{"formula": "Li2MgSiS4", "sg": "Pc, monoclinic", "xc": "r²SCAN", "ρ_calc [g/cm3]": 1.99, "ΔE vs. competing phases [meV per atom]": -8, "E_coh [eV per atom]": 4.01}
{"formula": "Au2Se", "sg": "R-3m", "xc": "r2SCAN+rVV10", "ρ_calc [g/cm3]": 10.32, "ΔE vs. competing phases [meV per atom]": 166, "E_coh [eV per atom]": 3.34}
{"formula": "ZrIBr", "sg": "Pnma, orthorhombic", "xc": "r²SCAN", "conduction-band density of states effective mass [m₀]": 5.89, "m*e along the lightest axis [m₀]": 0.38, "electron effective mass in the heaviest direction [m₀]": 16.72, "CB to CB+1 separation ΔE at the CBM k-point [eV]": 0.11, "m*_DOS,h [m₀]": 1.48, "effective hole mass mh* along the direction of smallest mass [m₀]": 0.84}
{"formula": "RbK3Nb3SbO12", "sg": "R-3m", "xc": "r²SCAN", "average volume per atom [Å^3/atom]": 15}
{"formula": "smirnite (Bi2O2(TeO3))", "xc": "G0W0@r2SCAN (with r2SCAN's spin-orbit coupling added)", "theoretical minimum direct band gap (G0W0+SOC) [eV]": 3.53, "theoretical G₀W₀+SOC gap difference Eg(direct) − Eg(fundamental) [eV]": 0.00}
{"formula": "BaPd2As4", "sg": "I4/mmm, tetragonal", "xc": "r²SCAN", "magnetic moment [Bohr magnetons per atom]": 0.0}
{"formula": "B3AsSe3S3", "sg": "Pa-3", "xc": "r²SCAN", "formation energy from the elements [eV per atom]": -0.4}
{"formula": "SrAlSi", "sg": "P-6m2, hexagonal", "xc": "GGA-PBEsol", "intrinsic (phonon-limited) resistivity along the easy transport direction at 300 K [micro-ohm cm]": 36.64, "resistivity anisotropy ρ_max/ρ_min": 2.74, "phonon-limited electrical resistivity at 77 K from the Ziman formula [micro-ohm cm]": 8.63, "phonon-limited temperature coefficient of resistivity α (300 K) [% per K]": 0.36, "Drude transport lifetime τtr at T = 300 K [fs]": 6.4, "PBEsol plasma energy [eV]": 4.04}
{"formula": "AgInTe2", "sg": "I-42d", "xc": "r2SCAN+rVV10", "ρ_calc [g/cm3]": 5.93, "ΔE vs. competing phases [meV per atom]": -20, "E_coh [eV per atom]": 3.03, "lab value": "density = 6.12 g/cm³ (chalcopyrite, X-ray), cohesive energy = 2.68 eV per atom (mass spectrometry)"}
{"formula": "Ca2Mg17", "sg": "R-3m, rhombohedral", "xc": "GGA-PBEsol", "magnetic moment [Bohr magnetons per atom]": 0.0}
{"formula": "silver subfluoride (Ag2F)", "sg": "P-3m1, trigonal", "xc": "r2SCAN+rVV10", "formation energy from the elements [eV per atom]": -0.9, "lab value": "formation enthalpy = -210.9 kJ/mol (298 K)"}
{"formula": "ordered Mg0.2Zn0.8Ag", "sg": "P21, monoclinic", "xc": "r²SCAN", "average volume per atom [Å^3/atom]": 16}
{"formula": "Li2Sn3", "sg": "P4/mbm, tetragonal", "xc": "r²SCAN", "ρ_calc [g/cm3]": 5.47, "E_coh [eV per atom]": 2.78, "N(EF) [per eV per atom]": 0.322}
{"formula": "Cu2Ni4Si3S9", "sg": "Imm2, orthorhombic", "xc": "GGA-PBEsol", "formation energy from the elements [eV per atom]": -0.4}
{"formula": "Rb2Au3GeAs", "sg": "R3m, rhombohedral", "xc": "r2SCAN+rVV10", "magnetic moment [Bohr magnetons per atom]": 0.0}
{"formula": "Zr2CSb", "sg": "P63/mmc, hexagonal", "case": "wavelength: 450, thickness: 10", "xc": "PBEsol, from the optical spectrum", "Drude plasma energy ħω_p [eV]": 4.99}